DFT results

crystal	symmetry	functional	result	measured
NaAlSiO4	I-4	DFT-r2SCAN	formation energy -2.95 eV/atom	NaAlSiO4 (nepheline, P63): formation enthalpy -2088 kJ/mol, or -3.0915 eV/atom (298 K)
AcPO4	Cmcm	DFT-HSE06	calculated least direct gap 7.14 eV	-
HZO	P21212	r²SCAN, for one domain at 0 K	size of the longitudinal piezoelectric coefficient d along c 0.0 pC/N	-
PbPdF8	P-1	DFT-HSE06	calculated band gap 3.83 eV	-
cesium tungstate	C2	DFT-r2SCAN	density 3.90 g/cm³; cohesive energy 5.26 eV/atom	-
antifluorite magnesium silicide	-	r²SCAN+rVV10	net magnetic moment 0.00 μB/atom	-
CsSb3Te2	P-3m1	r²SCAN+rVV10	net magnetic moment 0.00 μB/atom	-
SrPtIn4	Cmcm	DFT-r2SCAN	share of sunlight that a flat surface absorbs 31 %; plasmonic quality −ε1/ε2 at 633 nm 0.62; reflectance at 633 nm 69 %; transmittance of daylight through a film 10 nm thick 23 %; contrast of the reflectance between polarisations at 633 nm 4 points; ratio of the second-greatest to the greatest of the three principal plasma energies 0.84	-